[transition-state theory on r²SCAN+rVV10] amorphous SiO₂ with 4.1×10¹⁴ OH/cm², reaction O-H* + (O)2InMe* → (O)3In* + CH4 (later ligand exchange; following O-H* + InMe3 → O-InMe2* + CH4 and then O-H* + O-InMe2* → (O)2InMe* + CH4; the grafted In is bonded to two O of the surface), 1.45 nm² slab cell (remark: this method missed its lab check on barriers; may be largely strain; one patch of a glass that a learned potential made): log₁₀ of the first-order rate constant for crossing the barrier from the start of the path, in s⁻¹, at 100 °C = -4.3, log₁₀ of the first-order rate constant for crossing the barrier from the start of the path, in s⁻¹, at 200 °C = -0.8, log₁₀ of the first-order rate constant for crossing the barrier from the start of the path, in s⁻¹, at 300 °C = 1.5, log₁₀ of the first-order rate constant for crossing the barrier from the start of the path, in s⁻¹, at 400 °C = 3.1
[transition-state theory on HSE06-D3(BJ)//r²SCAN+rVV10] clean Si(001)-2×1, strained by +3.0% in its plane, reaction SiHCl3(g) → SiHCl2* + Cl* (dissociative adsorption; the two halves go to the two atoms of one dimer) at whichever two nearby dimer atoms give the lowest path (bare Si and bare Si), 2.51 nm² cell (remark: r2SCAN+rVV10 missed its lab check on barriers; a barrierless path may exist): log10(k/s⁻¹) from the adsorbed state at 800 °C = 11.5, log10(k/s⁻¹) from the adsorbed state at 1000 °C = 11.6
[transition-state theory on HSE06-D3(BJ)//r²SCAN+rVV10] otherwise H-covered Si(001)-2×1, reaction Ge2H6(g) → GeH3* + GeH3* (dissociative adsorption) at the two atoms of one dimer (bare Ge and bare Ge), 2.36 nm² cell (remark: r2SCAN+rVV10 missed its lab check on barriers): log10(k/s⁻¹) from the adsorbed state at 800 °C = 9.7, log10(k/s⁻¹) from the adsorbed state at 1000 °C = 10.1